DFT results

compound & symmetry & system & method & mean lateral strain ε$_{lat}$ [%] \\
\hline
Pb3STe2 & I4/mmm & -2.4% uniaxial strain along [001] & DFT-PBEsol & 0.158 \\